DFT results

(001) SnF4, reaction Sn(OCH3)3* + F* → Sn vacancy + SnF(OCH3)3(g) at a top Sn atom (originally bonded to 6 F), 1.65 nm² supercell | r²SCAN+rVV10 (remark: not checked against measurements) | E_des of the etch product: 4.97 eV
(01-12) InF3, reaction In(OiPr)* + 2 F* → In vacancy + InF2(OiPr)(g) at a top In atom (originally bonded to 6 F), 1.17 nm² supercell | RPBE//r²SCAN+rVV10 (remark: not checked against measurements) | E_des of the etch product: 3.24 eV
alpha-AlF3 (01-12), 6-fold coordinated site, reaction Al(TMEDA)* + 3 F* → Al vacancy + AlF3(TMEDA)(g) (TMEDA = tetramethylethylenediamine) at a top Al atom (originally bonded to 6 F), 1.92 nm² supercell | RPBE//r²SCAN+rVV10 (remark: not checked against measurements) | E_des of the etch product: 2.26 eV
hexacoordinate site on the (01-12) face of GaF3, reaction Ga(OCH3)3* → Ga vacancy + Ga(OCH3)3(g) at a top Ga atom (originally bonded to 6 F), 2.01 nm² supercell | r²SCAN+rVV10 (remark: not checked against measurements; a state may be metastable) | E_des of the etch product: 5.37 eV
m-ZrO2(-111) fluorinated to 18.0 F per nm², reaction Zr(HCOO)2* + 2 F* → Zr vacancy + ZrF2(HCOO)2(g) at a top Zr atom (originally bonded to 6 F; already out on the surface, 6.4 Å from its lattice site), reconstructed surface, 1.33 nm² cell | ωB97M-V//r²SCAN+rVV10 (remark: not checked against measurements; includes a rearrangement of the surface; the surface has many rebuilt forms, and lower ones may exist; the surface is metastable, as it has a lower form) | E_des of the etch product: 3.80 eV
(111) CaF2, reaction Ca(CO)* + 2 F* → Ca vacancy + CaF2(CO)(g) at a top Ca atom (originally bonded to 7 F), 1.52 nm² supercell | r²SCAN+rVV10 (remark: not checked against measurements) | E_des of the etch product: 6.41 eV
β-ZrF4(-111), reaction Zr(NMe2)4* → Zr vacancy + Zr(NMe2)4(g) at a top Zr atom (originally bonded to 6 F), 1.80 nm² cell | ωB97M-V//r²SCAN+rVV10 (remark: not checked against measurements; a state may be metastable) | E_des of the etch product: 2.81 eV
fluorine-passivated α-Al2O3(0001) with 10.2 fluorine atoms per nm², reaction Al(OiPr)3* → Al vacancy + Al(OiPr)3(g) at a top Al atom (originally bonded to 3 F and 3 O), reconstructed surface, 1.37 nm² cell | rev-vdW-DF2//r²SCAN+rVV10 (remark: not checked against measurements; the surface has many rebuilt forms, and lower ones may exist) | E_des of the etch product: 6.48 eV
β-ZrF4(100) with one added ZrF4 unit, reaction Zr(CH3CN)* + 4 F* → ZrF4(CH3CN)(g) at the added Zr atom (originally bonded to 6 F), 1.54 nm² supercell | RPBE//r²SCAN+rVV10 (remark: not checked against measurements) | E_des of the etch product: 0.33 eV
(111) SrF2, reaction Sr(dmae)2* → Sr vacancy + Sr(dmae)2(g) (dmae = 2-dimethylaminoethoxide) at a top Sr atom (originally bonded to 7 F), 1.29 nm² supercell | r²SCAN+rVV10 (remark: not checked against measurements; crowded by its periodic images) | E_des of the etch product: 6.70 eV
F-terminated bixbyite In2O3(111) (3.4 F nm⁻²), reaction In(THF)* + 3 F* → In vacancy + InF3(THF)(g) at a top In atom (originally bonded to 3 O and 3 F), 1.78 nm² supercell | HSE06-D3(BJ)//r²SCAN+rVV10 (remark: not checked against measurements; a state may be metastable) | E_des of the etch product: 5.46 eV
(10-10) LaCl3, reaction La(en)* + 3 Cl* → La vacancy + LaCl3(en)(g) (en = ethylenediamine) at a top La atom (originally bonded to 8 Cl), 1.96 nm² supercell | ωB97M-V//r²SCAN+rVV10 (remark: not checked against measurements) | E_des of the etch product: 5.18 eV